## Na2Np2O7 (P21/c)
r²SCAN results
electron density of states mass: 4.7 m_e
effective density of conduction states at 300 K: 2.6e+20 per cm³
distance to the next conduction band of its spin: 0.02 eV
hole mass: 41 m_e
hole density of states mass: 23 m_e
effective density of valence states at 300 K: 2.8e+21 per cm³

## CeNpS3 (Pnma)
r²SCAN results
electron density of states mass: 0.91 m_e
effective density of conduction states at 300 K: 2.2e+19 per cm³
distance to the next conduction band of its spin: 0.21 eV
hole density of states mass: 24 m_e
effective density of valence states at 300 K: 3e+21 per cm³
distance to the next valence band of its spin: 0.00 eV

## CaF7PbRb (Cmcm)
r²SCAN results
electron density of states mass: 0.92 m_e
effective density of conduction states at 300 K: 2.2e+19 per cm³
distance to the next conduction band: 0.26 eV
hole mass: 16 m_e
hole density of states mass: 18 m_e
effective density of valence states at 300 K: 1.9e+21 per cm³

## Cs4Np3O12Rb (Immm)
r²SCAN results
electron density of states mass: 18 m_e
effective density of conduction states at 300 K: 2e+21 per cm³
distance to the next conduction band of its spin: 0.56 eV
distance to the conduction bottom of the other spin: 0.01 eV
hole density of states mass: 14 m_e
effective density of valence states at 300 K: 1.3e+21 per cm³

## Sb2TeSe2 (R3m)
r2SCAN+rVV10 results
electron density of states mass: 0.83 m_e
effective density of conduction states at 300 K: 1.9e+19 per cm³
distance to the next conduction band: 0.41 eV
hole mass: 0.35 m_e
hole density of states mass: 0.82 m_e
effective density of valence states at 300 K: 1.9e+19 per cm³

## K6Ge2O7 (P21/c)
r²SCAN results
electron density of states mass: 0.46 m_e
effective density of conduction states at 300 K: 7.7e+18 per cm³
distance to the next conduction band: 1.68 eV
hole mass: 18 m_e
hole density of states mass: 17 m_e
effective density of valence states at 300 K: 1.7e+21 per cm³

## SrY2PtO5 (P4/mbm)
r²SCAN results
electron density of states mass: 6.6 m_e
effective density of conduction states at 300 K: 4.3e+20 per cm³
distance to the next conduction band: 0.00 eV
hole mass: 2.3 m_e
hole density of states mass: 3.6 m_e
effective density of valence states at 300 K: 1.7e+20 per cm³

## CoH4Rb (C2/m)
r²SCAN results
electron density of states mass: 2.3 m_e
effective density of conduction states at 300 K: 9e+19 per cm³
distance to the next conduction band: 0.25 eV
hole mass: 1.7 m_e
hole density of states mass: 4.0 m_e
effective density of valence states at 300 K: 2e+20 per cm³